| compound | system | functional | remark | elastic tensor component C<sub>44</sub> [GPa] | elastic tensor component C<sub>55</sub> [GPa] | elastic tensor component C<sub>66</sub> [GPa] |
|---|---|---|---|---|---|---|
| polar orthorhombic HfO<sub>2</sub> (space group 29) with cation-site Mg at 6.25% and compensating O vacancies on 3.12% of the O sublattice | (111) film, 0% biaxial strain, Hf<sub>30</sub>Mg<sub>2</sub>O<sub>62</sub> SQS cell, single domain, axis 1 = long axis, axis 3 ∥ P (fluorite reference) | PBEsol | not checked against measurements | 77 | 79 | 105 |
| polar orthorhombic (Pca21) ZrO2 with Sc on 6.25% of the cation sites and compensating vacancies on 1.56% of the O sites | (001) film at +3% biaxial strain, one quasi-random Zr30Sc2O63 cell, single domain, axis 1 the long one and 3 along the polarization as counted from fluorite | LDA | not checked against measurements | 74 | 63 | 89 |
| polar orthorhombic (Pca21) ZrO2 with Gd on 6.25% of the cation sites and compensating vacancies on 1.56% of the O sites | (001) film at +2% biaxial strain, one quasi-random Zr30Gd2O63 cell, single domain, axis 1 the long one and 3 along the polarization as counted from fluorite | LDA | not checked against measurements | 74 | 70 | 98 |
| polar orthorhombic (Pca21) Hf0.5Zr0.5O2 with Be on 3.12% of the cation sites and compensating vacancies on 1.56% of the O sites | stress-free, one quasi-random Zr16Hf15BeO63 cell, single domain, axis 1 the long one and 3 along the polarization as counted from fluorite | r2SCAN | not checked against measurements | 85 | 76 | 113 |
| polar orthorhombic ZrO<sub>2</sub> (space group 29) with cation-site Ca at 9.38% and compensating O vacancies on 4.69% of the O sublattice | 0 GPa, Zr<sub>29</sub>Ca<sub>3</sub>O<sub>61</sub> quasirandom supercell, single configuration, single domain, 1-axis on the long axis, 3-axis on the polarization vector as defined from cubic fluorite | LDA | not checked against measurements; the polar phase is strongly distorted | 65 | 65 | 81 |
| polar orthorhombic HfO<sub>2</sub> (space group 29) with cation-site Cd at 3.12% and compensating O vacancies on 1.56% of the O sublattice | 0 GPa, Hf<sub>31</sub>CdO<sub>63</sub> quasirandom supercell, single configuration, single domain, 1-axis on the long axis, 3-axis on the polarization vector as defined from cubic fluorite | HSE06 | not checked against measurements | 92 | 84 | 124 |
| polar orthorhombic HfO<sub>2</sub> (space group 29) with cation-site Gd at 6.25% and compensating O vacancies on 1.56% of the O sublattice | (001) film, -1% biaxial strain, Hf<sub>30</sub>Gd<sub>2</sub>O<sub>63</sub> SQS cell, single domain, axis 1 = long axis, axis 3 ∥ P (fluorite reference) | PBEsol | not checked against measurements | 87 | 85 | 125 |
| Ti-substituted Pca2₁ Hf<sub>0.5</sub>Zr<sub>0.5</sub>O<sub>2</sub>, 6.25% of cation sites | (111) film, -1% biaxial strain, Hf<sub>15</sub>Zr<sub>15</sub>Ti<sub>2</sub>O<sub>64</sub> SQS cell, single domain, axis 1 = long axis, axis 3 ∥ P (fluorite reference) | r2SCAN | not checked against measurements | 90 | 87 | 130 |
| polar Pca2₁ phase of HfO<sub>2</sub> with 6.25 cat.% Y and 6.25 cat.% Ta | (001) film, +2% biaxial strain, Hf<sub>28</sub>Y<sub>2</sub>Ta<sub>2</sub>O<sub>64</sub> SQS cell, single domain, axis 1 = long axis, axis 3 ∥ P (fluorite reference) | r2SCAN | not checked against measurements | 87 | 59 | 101 |
| orthorhombic Pca2₁ Hf<sub>0.5</sub>Zr<sub>0.5</sub>O<sub>2</sub> | (101) film, +3% biaxial strain, Hf<sub>16</sub>Zr<sub>16</sub>O<sub>64</sub> SQS cell, single domain, axis 1 = long axis, axis 3 ∥ P (fluorite reference) | r2SCAN | not checked against measurements | 74 | -20 | 87 |
| cation–anion codoped Pca2₁ ZrO<sub>2</sub> (Y on 12.5% of cation sites, F on 6.25% of anion sites) | 0 GPa, Zr<sub>28</sub>Y<sub>4</sub>O<sub>60</sub>F<sub>4</sub> quasirandom supercell, single configuration, single domain, 1-axis on the long axis, 3-axis on the polarization vector as defined from cubic fluorite | PBEsol | not checked against measurements | 75 | 77 | 106 |
| polar orthorhombic (Pca21) HfO2 with Ti on 12.5% of the cation sites | (111) film at -2% biaxial strain, one quasi-random Hf28Ti4O64 cell, single domain, axis 1 the long one and 3 along the polarization as counted from fluorite | LDA | not checked against measurements | 94 | 107 | 150 |
| polar orthorhombic (Pca21) HfO2 with Ba on 3.12% of the cation sites and compensating vacancies on 1.56% of the O sites | (111) film at 0% biaxial strain, one quasi-random Hf31BaO63 cell, single domain, axis 1 the long one and 3 along the polarization as counted from fluorite | r2SCAN | not checked against measurements | 93 | 85 | 122 |
| polar orthorhombic (Pca21) ZrO2 with Sc on 3.12% of the cation sites and Nb on 3.12% of the cation sites | stress-free, one quasi-random Zr30ScNbO64 cell, single domain, axis 1 the long one and 3 along the polarization as counted from fluorite | r2SCAN+rVV10 | not checked against measurements | 87 | 89 | 125 |
| orthorhombic Pca2₁ ZrO<sub>2</sub> | (001) film, 0% biaxial strain, single domain, axis 1 = long axis, axis 3 ∥ P (fluorite reference) | r2SCAN+rVV10 | not checked against measurements | 88 | 90 | 127 |
| polar orthorhombic Hf<sub>0.75</sub>Zr<sub>0.25</sub>O<sub>2</sub> (space group 29) with cation-site Sr at 3.12% and compensating O vacancies on 1.56% of the O sublattice | 0 GPa, Hf<sub>23</sub>Zr<sub>8</sub>SrO<sub>63</sub> quasirandom supercell, single configuration, single domain, 1-axis on the long axis, 3-axis on the polarization vector as defined from cubic fluorite | HSE06 | not checked against measurements | 92 | 81 | 119 |